DFT results

Task: estimate the LAK + Landauer transport result for O at the Σ9 (221)[1-10] symmetric tilt grain boundary in fcc Cu (interstitial, 2.61 solute atoms per nm²) (remark: the same calculation in r2SCAN missed its lab check on pure metals' clean boundaries).
Answer: impurity-induced excess boundary resistance (resistance × area) 0.278 fΩ m², specific resistance 0.531 fΩ m², average probability of electron reflection 37.7 % and Landauer conductance divided by cross-sectional area 0.7093 ×10¹⁵ S/m²

Task: estimate the rev-vdW-DF2 in VASP result for MnP-type nickel monosilicide (No. 62).
Answer: E$_f$ -0.50 eV/atom
As measured, NiSi (Pnma) has a formation enthalpy of -21.41 kcal/mol (298 K).

Task: estimate the harmonic transition-state theory on optB88-vdW//rev-vdW-DF2 result for the elementary step CH$_3$CH(CH$_3$)O* + * → CH$_3$C(CH$_3$)O* + H* on Ir(111) (remark: the same calculation in rev-vdW-DF2 missed its lab check on barriers).
Answer: log10(k$_f$/s⁻¹) at 200 °C 11.7, log10(k$_f$/s⁻¹) at 300 °C 11.9, log10(k$_f$/s⁻¹) at 400 °C 12.1 and log10 of the backward rate constant in site⁻¹ s⁻¹ at 300 °C and unit coverages 9.7

Q: What does DFT (PBEsol) give for Ag replacing Mo at a ⟨100⟩ dislocation of edge character in cubic molybdenum (No. 229) (⟨100⟩(011) slip system, dislocation line along ⟨011⟩, one defect every 8.9 Å along the dislocation) (remark: the same calculation in r2SCAN missed its lab check in other metals)?
A: The segregation energy to the dislocation, sign chosen so that positive means attraction is 1.31 eV.

Task: estimate the HSE06 (partly with r²SCAN force constants) + T-matrix and Boltzmann transport result for a silicon-for-antimony substitution (Si$_\text{Sb}$) in zinc-blende aluminum antimonide (1×10²⁰ cm⁻³ of defects in the -1 charge state, neglecting phonon-carrier scattering) (remark: the same calculation in r2SCAN missed its lab check on dopants that give free carriers).
Answer: average mass-only phonon-defect scattering rate at 0.5 THz 0.035 ns⁻¹, average mass-only phonon-defect scattering rate at 1 THz 0.57 ns⁻¹, average mass-only phonon-defect scattering rate at 1.5 THz 3.4 ns⁻¹, average mass-only phonon-defect scattering rate at 2 THz 14 ns⁻¹ and average mass-only phonon-defect scattering rate at 3 THz 69 ns⁻¹

Q: What does optB88-vdW//rev-vdW-DF2 give for the reaction Sc(Me-amd)2* + H* → Sc(Me-amd)* + HMe-amd* on Al/Sc-terminated Al3Sc(111) (HMe-amd: N,N'-dimethylacetamidine, Me-amd: N,N'-dimethylacetamidinate) (remark: the same calculation in rev-vdW-DF2 missed its lab check)?
A: The reaction barrier referenced to the separately adsorbed reactants is 2.21 eV.

Q: What does r²SCAN+rVV10 give for Co/graphene (single adatom) (remark: this method missed its lab check on metal adatoms; functionals disagree on its spin)?
A: The E$_b$ of the adatom relative to the free atom (negative = bound) is -0.811 eV.

Task: estimate the scalar-relativistic LDA result for a single gas-phase pair of neutral C and Ne atoms (lowest state found, referenced to the free atoms) (remark: not checked against measurements).
Answer: potential energy of interaction with the atoms 0.7 Å apart 51.97 eV, potential energy of interaction with the atoms 0.8 Å apart 29.34 eV, potential energy of interaction with the atoms 0.9 Å apart 17.04 eV, potential energy of interaction with the atoms 1 Å apart 10.23 eV, potential energy of interaction with the atoms 1.1 Å apart 6.354 eV and potential energy of interaction with the atoms 1.2 Å apart 4.053 eV